Simulation summary

TaV2MoCN3 [P3m1]
functional: LDA (VWN)
total DOS at the Fermi energy: 0.273 states/eV per atom

AuSbS2 [C2/m], at 0.5 GPa
functional: GGA-PBE
total DOS at the Fermi energy: 0.227 states/eV per atom
average Fermi velocity: 7.873 10⁵ m/s

dhcp copper, uniaxially strained by +1% along [11-20]
functional: LDA
total DOS at the Fermi energy: 0.303 states/eV per atom
average Fermi velocity: 9.849 10⁵ m/s
strain energy: 0.418 meV/atom
uniaxial stress σ (positive in tension): 1.429 GPa

TiCoCu2 [P4mm], +1.5% (001) biaxial strain, out-of-plane dimension fixed
functional: LDA
total DOS at the Fermi energy: 0.482 states/eV per atom
average Fermi velocity: 3.413 10⁵ m/s

Cr2MoCN2 [Amm2]
functional: rev-vdW-DF2
total DOS at the Fermi energy: 0.581 states/eV per atom

FeCoNi [I4mm], at 8 GPa
functional: GGA-PBEsol
total DOS at the Fermi energy: 1.223 states/eV per atom
average Fermi velocity: 2.528 10⁵ m/s
spin polarization near the Fermi level: -69.04 %
max. atomic spin moment m_s: 2.525 μB

Fe5Co2Ni3 [P4/mmm]
functional: LDA
total DOS at the Fermi energy: 0.931 states/eV per atom
spin polarization near the Fermi level: -58.49 %
max. atomic spin moment m_s: 2.656 μB

Bi7Br3 [C2/m], P = 2 GPa
functional: GGA-PBEsol
total DOS at the Fermi energy: 0.500 states/eV per atom

Ag4PdNiSn2 [P-4m2], applied [001]–[110] shear of +4.5%
functional: PW91
remark: doubtful
total DOS at the Fermi energy: 0.428 states/eV per atom

SnGe [P63mc], P = 0.5 GPa
functional: GGA-PBEsol
total DOS at the Fermi energy: 0.025 states/eV per atom

CuFe7C2 [P4/mmm]
functional: AM05
remark: doubtful
total DOS at the Fermi energy: 0.566 states/eV per atom

delta′-niobium nitride, -1% biaxial strain parallel to (11-20)
functional: r²SCAN
total DOS at the Fermi energy: 0.174 states/eV per atom
average Fermi velocity: 4.866 10⁵ m/s

1T-WTe2 [P-3m1]
functional: rVV10
total DOS at the Fermi energy: 0.346 states/eV per atom
average Fermi velocity: 3.507 10⁵ m/s
relative energy vs. the 2H polytype: 188.0 meV/atom

manganese telluride [Fm-3m], +1.5% (111) biaxial strain, out-of-plane dimension fixed
functional: RPBE
remark: not the ground state
total DOS at the Fermi energy: 0.469 states/eV per atom
average Fermi velocity: 4.860 10⁵ m/s
spin polarization near the Fermi level: 16.63 %
max. atomic spin moment m_s: 4.458 μB
strain energy: 2.988 meV/atom
avg. in-plane stress (+ = tension): 1.341 GPa
lab value: unstrained MnTe (NiAs type, P63/mmc): ordered moment 5 μB (for Mn)

SrZr3O6 [P4/mmm], at the lattice parameters of SrTi3O6
functional: r2SCAN+rVV10
remark: doubtful
total DOS at the Fermi energy: 0.437 states/eV per atom

GeBiGaSe4 [I-4m2], P = 1 GPa
functional: GGA-PBE
total DOS at the Fermi energy: 0.291 states/eV per atom